DFT results

r²SCAN predicts that AgLa$_5$Ru in No. 15 has a La-5d N(E$_F$) per eV per La atom of 0.91, a La-4f N(E$_F$) per eV per La atom of 0.10, a Ru-4d N(E$_F$) per eV per Ru atom of 0.32 and an Ag-4d N(E$_F$) per eV per Ag atom of 0.050.

r²SCAN predicts that CoGe$_3$ in No. 64 has a Co-3d N(E$_F$) per eV per Co atom of 0.72, a Ge-4s N(E$_F$) per eV per Ge atom of 0.076 and a Ge-4p N(E$_F$) per eV per Ge atom of 0.19.

r²SCAN predicts that HfCo4Ru in F-43m has a Hf-5d N(E$_F$) per eV per Hf atom of 0.81, a Co-3d N(E$_F$) per eV per Co atom of 0.89 and a Ru-4d N(E$_F$) per eV per Ru atom of 0.98.

r²SCAN gives CuSiSr in No. 194 a Sr-4d N(E$_F$) per eV per Sr atom of 0.40, a Cu-3d N(E$_F$) per eV per Cu atom of 0.23 and a Si-3p N(E$_F$) per eV per Si atom of 1.08.

r²SCAN gives ScRuSn in Cmcm a Sc-3d N(E$_F$) per eV per Sc atom of 0.52, a Ru-4d N(E$_F$) per eV per Ru atom of 0.52, a Sn-5s N(E$_F$) per eV per Sn atom of 0.031 and a Sn-5p N(E$_F$) per eV per Sn atom of 0.35.

r²SCAN predicts that CoPt$_6$V$_2$ in No. 69 has a V-3d N(E$_F$) per eV per V atom of 1.09, a Co-3d N(E$_F$) per eV per Co atom of 0.82 and a Pt-5d N(E$_F$) per eV per Pt atom of 0.37.

r²SCAN predicts that CaGe$_3$Nb in No. 194 has a Ca-3d N(E$_F$) per eV per Ca atom of 0.094, a Nb-4d N(E$_F$) per eV per Nb atom of 0.60, a Ge-4s N(E$_F$) per eV per Ge atom of 0.021 and a Ge-4p N(E$_F$) per eV per Ge atom of 0.15.

r²SCAN gives SeTi$_2$ in No. 12 a Ti-3d N(E$_F$) per eV per Ti atom of 0.80 and a Se-4p N(E$_F$) per eV per Se atom of 0.068.

r²SCAN gives S$_6$Sc$_4$Y in No. 63 an Y-4d N(E$_F$) per eV per Y atom of 0.17, a Sc-3d N(E$_F$) per eV per Sc atom of 0.75 and a S-3p N(E$_F$) per eV per S atom of 0.047.

r²SCAN predicts that As$_5$SbSc$_6$ in No. 12 has a Sc-3d N(E$_F$) per eV per Sc atom of 0.15, a Sb-5s N(E$_F$) per eV per Sb atom of 0.00, a Sb-5p N(E$_F$) per eV per Sb atom of 0.12, an As-4s N(E$_F$) per eV per As atom of 0.00 and an As-4p N(E$_F$) per eV per As atom of 0.072.

r²SCAN predicts that AuGa$_2$Sc$_5$ in No. 140 has a Sc-3d N(E$_F$) per eV per Sc atom of 0.99, an Au-5d N(E$_F$) per eV per Au atom of 0.042, a Ga-4s N(E$_F$) per eV per Ga atom of 0.013 and a Ga-4p N(E$_F$) per eV per Ga atom of 0.18.

r²SCAN gives As$_3$GaV$_{12}$ in No. 47 a V-3d N(E$_F$) per eV per V atom of 1.21, a Ga-4s N(E$_F$) per eV per Ga atom of 0.014, a Ga-4p N(E$_F$) per eV per Ga atom of 0.23, an As-4s N(E$_F$) per eV per As atom of 0.008 and an As-4p N(E$_F$) per eV per As atom of 0.066.

r²SCAN predicts that AlAu$_3$CaIn in No. 15 has a Ca-3d N(E$_F$) per eV per Ca atom of 0.29, an Au-5d N(E$_F$) per eV per Au atom of 0.057, an In-5s N(E$_F$) per eV per In atom of 0.097, an In-5p N(E$_F$) per eV per In atom of 0.55 and an Al-3p N(E$_F$) per eV per Al atom of 0.32.

r²SCAN predicts that GeS$_2$Y$_3$ in No. 71 has an Y-4d N(E$_F$) per eV per Y atom of 0.40, a Ge-4s N(E$_F$) per eV per Ge atom of 0.003, a Ge-4p N(E$_F$) per eV per Ge atom of 0.14 and a S-3p N(E$_F$) per eV per S atom of 0.053.

r²SCAN predicts that VCoPt in Cmcm has a V-3d N(E$_F$) per eV per V atom of 1.16, a Co-3d N(E$_F$) per eV per Co atom of 0.89 and a Pt-5d N(E$_F$) per eV per Pt atom of 0.36.

r²SCAN gives Ga$_2$Pd$_3$Sr in No. 191 a Sr-4d N(E$_F$) per eV per Sr atom of 0.13, a Pd-4d N(E$_F$) per eV per Pd atom of 0.10, a Ga-4s N(E$_F$) per eV per Ga atom of 0.034 and a Ga-4p N(E$_F$) per eV per Ga atom of 0.26.